We ran RPBE on substitutional Mn on the Co sublattice at the Σ9 (221)[1-10] symmetric tilt boundary of CaF2-type CoSi2 (1.27 nm² per solute atom) (remark: not checked against measurements; a lower, rearranged form isn't counted; the fracture surfaces are metastable) and found that its Rice-Wang change in the work of separation per solute atom (negative if embrittling) (solute left where the cleavage finds it) is 0.30 eV.
When W substituting for Ni at the Σ9 (221)[1-10] symmetric tilt grain boundary in CsCl-type NiAl (0.74 nm² per solute atom) is calculated with DFT (PBEsol) (remark: not checked against measurements; the cut leaves faces that lie above the crystal's plain ones), the Rice-Wang change in the work of separation per solute atom (negative if embrittling) (solute at its most stable site on either fracture surface) is 0.11 eV.